First-principles data

a 4-atom Nb cluster on Si(111), with one CH3 on each top Si atom, lowest form found, unreacted with the surface by rev-vdW-DF2 (remark: the same calculation in r2SCAN+rVV10 missed its lab check; rests on an intact structure that is metastable against reacting with the surface) → formation energy per metal atom (reference: bulk metal) 3.31 eV, dissociation energy into adsorbed 2-atom and 2-atom clusters 5.04 eV
a 3-atom Nb cluster on a free monolayer of MoS2, with one top S in 16 missing, lowest form found, unreacted with the surface by r2SCAN+rVV10 (remark: this method missed its lab check; rests on an intact structure that is metastable against reacting with the surface; the flat form isn't level) → formation energy per metal atom (reference: bulk metal) 2.00 eV, average energy per atom needed to remove all atoms of the cluster from the surface to vacuum as free atoms 4.76 eV
Pd_6 cluster on the clean ZrN(100) surface, lowest-energy geometry found, no chemical reaction with the support by RPBE (remark: the same calculation in r2SCAN+rVV10 missed its lab check; the program warned about an electronic state; this method wrongly makes the bulk metal magnetic) → formation energy per metal atom (reference: bulk metal) 0.29 eV